Computed values

At the HSE06 hybrid DFT level, a Hg dopant on a Ti site in antiferrodistortive strontium titanium oxide (charge -1, spin 1/2, about C1 symmetry, nucleus: Hg with 6 O at 2.09 to 2.26 Å, part of the defect and with the most spin) (remark: this charge is never the stable one; some of the distortion may be the host's own; the isotropic part lacks core polarization) shows an isotropic hyperfine constant a_iso of mercury-199 of -1711 MHz and an anisotropic ¹⁹⁹Hg hyperfine constant b (A∥ = a + 2b) of -164 MHz.